DFT results

## Zn2SSe (P3m1), (11-20) surface, 7.8 Å film
LDA results
calculated minimum direct band gap: 2.642 eV

## Ge4S2SeTe (Pm), sheet, 1 layer
HSE06@PBE results
calculated minimum direct band gap: 0.887 eV